DFT results

formula, symmetry, system, method, result, lab value
D022 TiAl3, -, "+1.6% uniaxial strain along [001], other dimensions held", PBEsol, average nearest-neighbor distance 2.698 angstrom; minimum first-shell distance around Ti 2.698 angstrom; maximum first-shell bond length around titanium 2.892 angstrom, -
α-MgH2, P42/mnm, +4.5% shear strain between [001] and [100], PBEsol, average nearest-neighbor distance 1.926 angstrom; minimum first-shell distance around Mg 1.926 angstrom; maximum first-shell bond length around magnesium 1.964 angstrom, -
ordered Hf0.5Zr0.5VN2, No. 65, on the lattice of HfZrTi2N4, PBEsol, average nearest-neighbor distance 2.186 angstrom; mean distance between the vanadium site and the 6 closest atoms 2.196 angstrom, -
Ag2BC2, I4/mmm, on the lattice of Sc2BC2, PBEsol, average nearest-neighbor distance 1.781 angstrom; mean distance between the silver site and the 5 closest atoms 2.324 angstrom, -
hcp Tl, -, -, r2SCAN, average nearest-neighbor distance 3.427 angstrom; lattice parameter a 3.571 angstrom; c-axis lattice parameter 5.476 angstrom; mean distance between the thallium site and the 12 closest atoms 3.499 angstrom, "a = 3.457, c = 5.525 Å (hcp, 291 K)"